| Compound | Symmetry | Case | Method | Remark | Result |
|---|---|---|---|---|---|
| rutile SnO2 | No. 136 | interstitial calcium atom (Ca_i), in the lowest form on its migration path | DFT-r2SCAN | not checked against measurements | P_min (q = +2, EF at VBM), lowest principal value of the elastic dipole tensor Pij (P > 0 for expansion) 11.2 eV; middle eigenvalue of the elastic dipole tensor, charge state +2, EF at the valence band maximum (positive for lattice expansion) 18.6 eV; largest principal value of the elastic dipole tensor in charge state +2 with the Fermi level at the VBM (positive for lattice expansion) 26.6 eV |
| aluminum nitride AlN | - | hydrogen-hafnium pair (H_i–Hf_Al), in its lowest form at each charge | DFT-HSE06 | not checked against measurements | P_min (q = -1, EF at VBM), lowest principal value of the elastic dipole tensor Pij (P > 0 for expansion) 13.4 eV; middle eigenvalue of the elastic dipole tensor, charge state -1, EF at the valence band maximum (positive for lattice expansion) 19.2 eV; largest principal value of the elastic dipole tensor in charge state -1 with the Fermi level at the VBM (positive for lattice expansion) 20.8 eV |
| Si2N2O | Cmc21 | N on O's site next to interstitial H, in its lowest form at each charge | HSEsol | the supercell may bias an open shell's anisotropy; not checked against measurements | P_min (q = +1, EF at VBM), lowest principal value of the elastic dipole tensor Pij (P > 0 for expansion) -2.2 eV; middle eigenvalue of the elastic dipole tensor, charge state +1, EF at the valence band maximum (positive for lattice expansion) -1.4 eV; largest principal value of the elastic dipole tensor in charge state +1 with the Fermi level at the VBM (positive for lattice expansion) -0.1 eV |
| magnesium oxide MgO | - | gallium-gallium pair (GaMg–GaMg), in its lowest form at each charge | DFT-r2SCAN | the pair may not be bound; not checked against measurements | P_min (q = +2, EF at VBM), lowest principal value of the elastic dipole tensor Pij (P > 0 for expansion) 0.4 eV; middle eigenvalue of the elastic dipole tensor, charge state +2, EF at the valence band maximum (positive for lattice expansion) 0.6 eV; largest principal value of the elastic dipole tensor in charge state +2 with the Fermi level at the VBM (positive for lattice expansion) 1.2 eV |
| monoclinic HfO2 | No. 14 | vacancy-calcium pair (VO–CaHf), in its lowest form at each charge | DFT-HSE06 | not checked against measurements | lowest principal value of the force dipole tensor at defect charge q = 0 (positive when it dilates the crystal) 5.9 eV; middle principal value of the elastic dipole tensor Pij at q = 0 (positive = expands the crystal) 7.3 eV; P1 in the 0 charge state (elastic dipole principal values ordered P1 ≥ P2 ≥ P3, positive for dilatation of the crystal) 8.0 eV |
| α-Al2O3 | No. 167 | hafnium-calcium pair (HfAl–CaAl), in its lowest form at each charge | DFT-r2SCAN | the supercell may bias an open shell's anisotropy; not checked against measurements | P_min (q = +1, EF at VBM), lowest principal value of the elastic dipole tensor Pij (P > 0 for expansion) 34.7 eV; middle eigenvalue of the elastic dipole tensor, charge state +1, EF at the valence band maximum (positive for lattice expansion) 35.2 eV; largest principal value of the elastic dipole tensor in charge state +1 with the Fermi level at the VBM (positive for lattice expansion) 38.8 eV |
| hafnium zirconium oxide HfZrO4 | No. 7 | tantalum-magnesium pair (TaHf–MgHf), an ordered alloy, in its lowest form at each charge | DFT-HSE06 | the supercell may bias an open shell's anisotropy; not checked against measurements | P_min (q = -2, EF at VBM), lowest principal value of the elastic dipole tensor Pij (P > 0 for expansion) -3.2 eV; middle eigenvalue of the elastic dipole tensor, charge state -2, EF at the valence band maximum (positive for lattice expansion) 2.4 eV; largest principal value of the elastic dipole tensor in charge state -2 with the Fermi level at the VBM (positive for lattice expansion) 5.1 eV |
| HfSiO4 | No. 141 | titanium-nitrogen pair (TiHf–NO), in its lowest form at each charge | DD-r2SCAN | not checked against measurements | P_min (q = -1, EF at VBM), lowest principal value of the elastic dipole tensor Pij (P > 0 for expansion) -5.7 eV; middle eigenvalue of the elastic dipole tensor, charge state -1, EF at the valence band maximum (positive for lattice expansion) -5.1 eV; largest principal value of the elastic dipole tensor in charge state -1 with the Fermi level at the VBM (positive for lattice expansion) 0.4 eV |
| Si | - | fluorine-zinc pair (F_i–Zn_Si), in its lowest form at each charge | DD-r2SCAN | - | lowest principal value of the force dipole tensor at defect charge q = 0 (positive when it dilates the crystal) 1.7 eV; middle principal value of the elastic dipole tensor Pij at q = 0 (positive = expands the crystal) 9.7 eV; P1 in the 0 charge state (elastic dipole principal values ordered P1 ≥ P2 ≥ P3, positive for dilatation of the crystal) 16.1 eV |
| zinc-blende InP | F-43m | Sc on In's site next to a vacancy of In, in the lowest form on its migration path | DFT-HSE06 | a rival form or path lies close; the same calculation in r2SCAN missed its lab check | P_min (q = -3, EF at VBM), lowest principal value of the elastic dipole tensor Pij (P > 0 for expansion) -8.2 eV; middle eigenvalue of the elastic dipole tensor, charge state -3, EF at the valence band maximum (positive for lattice expansion) -7.0 eV; largest principal value of the elastic dipole tensor in charge state -3 with the Fermi level at the VBM (positive for lattice expansion) -6.9 eV |
| diamond-cubic Ge | Fd-3m | Bi on Ge's site next to interstitial F, in its lowest form at each charge | DFT-HSE06 | - | lowest principal value of the force dipole tensor at defect charge q = 0 (positive when it dilates the crystal) 10.4 eV; middle principal value of the elastic dipole tensor Pij at q = 0 (positive = expands the crystal) 10.4 eV; P1 in the 0 charge state (elastic dipole principal values ordered P1 ≥ P2 ≥ P3, positive for dilatation of the crystal) 11.9 eV |
| 4H-SiC | No. 186 | fluorine-magnesium pair (F_i–Mg_Si), in its lowest form at each charge | DD-r2SCAN | the spin is unsure; not checked against measurements | P_min (q = +1, EF at VBM), lowest principal value of the elastic dipole tensor Pij (P > 0 for expansion) 18.9 eV; middle eigenvalue of the elastic dipole tensor, charge state +1, EF at the valence band maximum (positive for lattice expansion) 19.6 eV; largest principal value of the elastic dipole tensor in charge state +1 with the Fermi level at the VBM (positive for lattice expansion) 27.4 eV |
| rhombohedral LaAlO3 | R-3c | F on O's site next to Mg on Al's site, in its lowest form at each charge | DD-r2SCAN | rough, as the host's stress is far from linear; the supercell may bias an open shell's anisotropy; not checked against measurements | P_min (q = +1, EF at VBM), lowest principal value of the elastic dipole tensor Pij (P > 0 for expansion) 2.6 eV; middle eigenvalue of the elastic dipole tensor, charge state +1, EF at the valence band maximum (positive for lattice expansion) 12.5 eV; largest principal value of the elastic dipole tensor in charge state +1 with the Fermi level at the VBM (positive for lattice expansion) 13.7 eV |
| zinc-blende GaP | F-43m | Mg on Ga's site next to O on P's site, in its lowest form at each charge | DFT-HSE06 | not checked against measurements | P_min (q = -2, EF at VBM), lowest principal value of the elastic dipole tensor Pij (P > 0 for expansion) -10.2 eV; middle eigenvalue of the elastic dipole tensor, charge state -2, EF at the valence band maximum (positive for lattice expansion) -8.9 eV; largest principal value of the elastic dipole tensor in charge state -2 with the Fermi level at the VBM (positive for lattice expansion) 4.5 eV |
| cubic Y2O3 | - | aluminum-aluminum pair (AlY–AlY), in its lowest form at each charge | DFT-r2SCAN | not checked against measurements | lowest principal value of the force dipole tensor at defect charge q = 0 (positive when it dilates the crystal) -31.1 eV; middle principal value of the elastic dipole tensor Pij at q = 0 (positive = expands the crystal) -25.5 eV; P1 in the 0 charge state (elastic dipole principal values ordered P1 ≥ P2 ≥ P3, positive for dilatation of the crystal) -15.3 eV |
| α-quartz SiO2 | P3221 | C on Si's site next to Sn on Si's site, in its lowest form at each charge | DD-r2SCAN | the supercell may bias an open shell's anisotropy; not checked against measurements | P_min (q = +1, EF at VBM), lowest principal value of the elastic dipole tensor Pij (P > 0 for expansion) -7.2 eV; middle eigenvalue of the elastic dipole tensor, charge state +1, EF at the valence band maximum (positive for lattice expansion) 0.6 eV; largest principal value of the elastic dipole tensor in charge state +1 with the Fermi level at the VBM (positive for lattice expansion) 6.3 eV |